We ran r²SCAN on HSE06 geometries on a silicon-for-phosphorus substitution (Si$_{\mathrm{P}}$) in ZB InP (0 charge state, S = 1/2, symmetry close to Cs) (remark: sensitive to the k-mesh) and found that its sum of In atomic spin populations is 0.11 electrons, its sum of P atomic spin populations is 0.68 electrons and its sum of Si atomic spin populations is 0.21 electrons.